| crystal | space group | theory | remark | E_form [eV atom⁻¹] | experiment |
|---|---|---|---|---|---|
| Hf3Zr2O10 | I4/mmm | PBEsol | - | -3.58 | - |
| ScInGeS | P3m1, trigonal | PBE+D3(BJ) | - | -0.71 | - |
| Ta2NbMoC4 | R3m, rhombohedral | rev-vdW-DF2 | doubtful: it includes the strain energy of another functional's geometry | -0.49 | - |
| alpha-Ga2O3 | R-3c | r²SCAN+D3(BJ) | doubtful: it includes the strain energy of another functional's geometry | -2.11 | Ga2O3 (C2/m): formation enthalpy -1080 kJ/mol (298 K) |
| ordered Sn0.5Ge0.5 | P6_3mc, hexagonal | r2SCAN | - | 0.05 | - |
| ordered Ge1.5Sn1.5N4 | P-6, hexagonal | MACE-MPA-0 (machine-learned potential) | - | 0.09 | - |
| SrMgNb2O6 | P4/mmm, tetragonal | RPBE | doubtful: it includes the strain energy of another functional's geometry | -2.30 | - |
| Dy2ScFe2 | P4/mbm | PBE | - | 0.01 | - |
| TaNbS5 | Amm2 | PBE | - | -0.65 | - |
| YCoS3 | Pm-3m | PET-OMat-S (machine-learned potential) | - | -0.75 | - |
| TiSiC2 | P3m1, trigonal | rev-vdW-DF2 | doubtful: it includes the strain energy of another functional's geometry | -0.15 | - |
| Bi2RuAlO6 | P4/mmm | r2SCAN | doubtful: it includes the strain energy of another functional's geometry | -1.52 | - |
| ilmenite-type MgSiO3 | - | MACE-MPA-0+D3(BJ) (machine-learned potential) | - | -2.98 | formation enthalpy -1509 kJ/mol, or -3.128 eV/atom (akimotoite, 298 K) |
| TaVSiGe | Pmm2, orthorhombic | BLYP | - | 0.02 | - |
| La2YAlO6 | P4/mmm, tetragonal | LDA | doubtful: it includes the strain energy of another functional's geometry | -3.47 | - |
| V2Ru3FeGa2 | Pn-3m, cubic | PBE | - | -0.38 | - |
| SrScCrO4 | Pnma, orthorhombic | PBE+U | - | -2.90 | - |
| Li6CoCl8 | Fm-3m | MACE-MPA-0 (machine-learned potential) | - | -1.66 | - |
| Cu3P | P-3m1 | PBEsol | - | -0.03 | Cu3P (P63cm): formation enthalpy -151.5 kJ/mol, or -0.3925 eV/atom (298 K) |
| ScVIr6B | F-43m, cubic | PBE | - | -0.56 | - |
| Y4Fe9Ge5 | R3m | PBE | - | -0.35 | - |
| Rb3Mn2CoF9 | P6_3/mmc, hexagonal | PBE+U | - | -2.89 | - |
| Pb2Zr2P3Cl3 | P-6m2 | WC | doubtful: it includes the strain energy of another functional's geometry | -0.69 | - |
| ordered ZnSe0.5Te0.5 | P3m1, trigonal | PET-OMat-S (machine-learned potential) | - | -0.57 | - |
| AsSbO4 | Pnna | r2SCAN | - | -1.35 | - |
| Cs2SiCl3I3 | R3m | PBEsol | - | -1.34 | - |
| SnGeSi | Pm, monoclinic | PET-MAD-S 1.6 (machine-learned potential) | - | 0.09 | - |
| Na2Te | P6_3/mmc, hexagonal | PBEsol | - | -0.79 | Na2Te (Fm-3m): formation enthalpy -351.3 kJ/mol, or -1.214 eV/atom (298 K) |
| ordered Zr0.5Hf0.5Se2 | Cmmm, orthorhombic | PET-OMAD-S (machine-learned potential) | - | -1.19 | - |
| Hf3GeO8 | P4/mmm, tetragonal | r2SCAN | - | -3.00 | - |
| Hf3Ge2SiN8 | Pm, monoclinic | LDA | doubtful: it includes the strain energy of another functional's geometry | -1.11 | - |
| B5AlN4P2 | Cm, monoclinic | PET-OMat-S (machine-learned potential) | - | -0.53 | - |